Simulation summary

1. LaYNb$_2$O$_8$ [C2], Hf dopant on a Nb site (site 2 of 2), 1 in every 4 substituted: DFT-PBEsol total spin magnetic moment of the cell 0.924 μ_B, largest local magnetic moment (spin contribution) 0.152 μ_B
2. Mn2TiSnO6 [R3], Bi substituting for Ti, 1 in 4: DFT-PBE total spin magnetic moment of the cell 1 μ_B, largest local magnetic moment (spin contribution) 4.026 μ_B
3. Ba$_3$TiFe$_2$O$_9$ [P-3m1], neutral O vacancy (site 2 of 3), supercell size: 30 atoms: LAK (remark: doubtful: the moment doesn't fit the electron count, so bands are partly filled on this k-mesh) total spin magnetic moment of the cell 17.82 μ_B, largest local magnetic moment (spin contribution) 4.136 μ_B
4. GeSi$_2$N$_4$ [Pm], B dopant on a Si site (site 1 of 4), 1 in every 8 substituted: DFT-PBEsol (remark: doubtful: the moment doesn't fit the electron count, so bands are partly filled on this k-mesh) total spin magnetic moment of the cell 0.749 μ_B, largest local magnetic moment (spin contribution) 0.144 μ_B
5. manganese sulfide [R-3m], neutral S vacancy, supercell size: 28 atoms: TPSS total spin magnetic moment of the cell 0.000 μ_B, largest local magnetic moment (spin contribution) 4.165 μ_B
6. Mg$_2$CdZnTe$_4$ [P3m1], Al dopant on a Cd site, 1 in every 4 substituted: DFT-PBEsol (remark: doubtful: the moment doesn't fit the electron count, so bands are partly filled on this k-mesh) total spin magnetic moment of the cell 0.527 μ_B, largest local magnetic moment (spin contribution) 0.063 μ_B
7. rutile hafnium oxide [P4$_2$/mnm], N dopant on an O site, doped with 6.25% nitrogen: DFT-PBE total spin magnetic moment of the cell 1 μ_B, largest local magnetic moment (spin contribution) 0.497 μ_B
8. ScGaO$_3$ [R3c], neutral Sc vacancy, supercell size: 40 atoms: DFT-PBE total spin magnetic moment of the cell 3 μ_B, largest local magnetic moment (spin contribution) 0.515 μ_B